PET-OMat-S (machine-learned potential) run on SrZrO3 (Pnma, orthorhombic), (001) plane strained biaxially by +2% finished: elastic strain energy = 9.042 meV per atom, mean in-plane normal stress in the tension-positive convention = 4.995 GPa
r²SCAN run on MgNbCo2 (P4/mmm, tetragonal), in the MgNbPt2 lattice finished: lowest zone-center optical phonon frequency (negative if imaginary) = 66.47 cm⁻¹
MACE-MPA-0 (machine-learned potential) run on Ca2BiSb2 (Immm) finished: atomic volume = 31.2 Å³ per atom
r²SCAN run on Al4PAs2Sb (R3m, rhombohedral) finished: atomic volume = 23.8 Å³ per atom